Formula; System; Method; Remark; O K-edge absorption threshold (taken at a cross-section of 0.25 Mb) [eV]; Absorption-weighted mean photon energy ⟨E⟩ at the O K edge from 528 to 548 eV [eV]; O K-edge XANES peak energy (peak 1 of 3) [eV]; O K-edge absorption peak energy (2nd of 3 peaks) [eV]; Photon energy at the 3rd of 3 O K-edge absorption maxima [eV]
a-InGaZnO₄; O atom (neighbours Ga at 1.88 Å (which has 4 O), Ga at 1.97 Å (5 O), Zn at 2.05 Å (4 O), Zn at 2.07 Å (4 O)), quenched structure 4, no defects, broadening of 1 eV, energy axis shifted so the ZnO peak matches experiment; r2SCAN with half a core hole; "such values missed their lab check; a learned potential made the glass"; 532.95; 539.24; 535.5; 541.1; 545.7